When an O vacancy holding one H in amorphous InGaZnO4 of low density (5.24 g/cm³) (charge -1, with H bonded to Zn at 1.60 Å, and 2.89 Å from the nearest O) is calculated with r2SCAN meta-GGA (remark: a learned potential made the glass; this method's wavenumbers just missed their lab check), the highest harmonic vibrational frequency of H is 1551 cm^-1 and the Bader charge on H is -0.46 e. We ran r2SCAN meta-GGA on an H-occupied O vacancy in amorphous Ga-Zn oxide with Ga:Zn = 1:1 (q = +1, d(H–Ga) = 1.62 Å, 2.10 Å, d_min(H···O) = 2.53 Å) (remark: a learned potential made the glass; this method's wavenumbers just missed their lab check) and found that its highest harmonic vibrational frequency of H is 1651 cm^-1 and its Bader charge on H is -0.47 e.